DFT results

Compound & Space group & System & Theory & Remark & Result \\
\hline
Ca-Bi compound CaBi₂ & Cmcm & (001) facet, 9.1 Å thick layer & GGA-PBEsol & doubtful & N(E) within ~0.2 eV of EF 0.459 states/eV per atom \\
calcium titanium tin oxide (Ca₂TiSnO₆) & R3 & - & r²SCAN & - & energy relative to the composition-weighted average of CaTiO₃ and CaSnO₃ in their R-3 forms 25.15 meV atom⁻¹ \\
BiSb3SeTe5 & Cm & neutral Te vacancy (site 3 of 5), 30-atom cell, from the pure elements & PET-MAD-S 1.6+D3(BJ) (machine-learned potential) & - & E_f 1.58 eV \\
V2H & I41/amd & neutral V vacancy, 24-atom cell, H-rich & AM05 & doubtful: it includes the strain energy of another functional's geometry & E_f 2.63 eV \\